Task: estimate the r2SCAN result for sodium lithium barium hydride (NaLiBa2H6) [P4/mmm].
Answer: formation energy -0.55 eV atom⁻¹

Q: What does LAK give for barium zinc phosphide (BaZn2P2) [I4/mmm]?
A: The formation energy is -0.81 eV atom⁻¹.

Task: estimate the r2SCAN result for Rb2MnCoH6 [I4/mmm].
Answer: formation energy -0.03 eV atom⁻¹

Q: What does PBE give for rubidium bismuth bromide (Rb3BiBr6) [R-3c]?
A: The formation energy is -1.41 eV atom⁻¹.

Task: estimate the r2SCAN result for chromium aluminum boride (Cr3AlB2) [Pmm2].
Answer: formation energy -0.33 eV atom⁻¹

Task: estimate the r2SCAN result for KFeF4 [R-3m].
Answer: formation energy -2.75 eV atom⁻¹

Q: What does r2SCAN give for mercury molybdenum selenide (HgMo6Se8) [R-3]?
A: The formation energy is -0.55 eV atom⁻¹.

Q: What does r2SCAN give for lithium calcium fluoride (Li3CaF5) [Cmcm]?
A: The formation energy is -3.47 eV atom⁻¹.

Task: estimate the r2SCAN+rVV10 result for potassium lithium chromium bromide (K2LiCrBr6) [P-3m1].
Answer: formation energy -1.57 eV atom⁻¹

Q: What does r2SCAN give for In3TaS4 [I-43m]?
A: The formation energy is -0.67 eV atom⁻¹.

Task: estimate the r2SCAN result for strontium silver germanide (SrAg2Ge2) [I4/mmm].
Answer: formation energy -0.36 eV atom⁻¹

Task: estimate the r2SCAN+rVV10 result for Cr3Se3Br2Cl [P31m].
Answer: formation energy -1.03 eV atom⁻¹

Task: estimate the r2SCAN+U result for mercury manganese zirconium fluoride (HgMnZrF6) [F-43m].
Answer: formation energy -3.11 eV atom⁻¹

Q: What does r2SCAN+U give for LiCrPO4 [Pnma]?
A: The formation energy is -2.41 eV atom⁻¹.

Q: What does r2SCAN give for strontium iridium tin carbide (Sr2Ir2SnC) [Immm]?
A: The formation energy is -0.57 eV atom⁻¹.

Q: What does r2SCAN give for U3ZrN4Se2 [P-3m1]?
A: The formation energy is -1.81 eV atom⁻¹.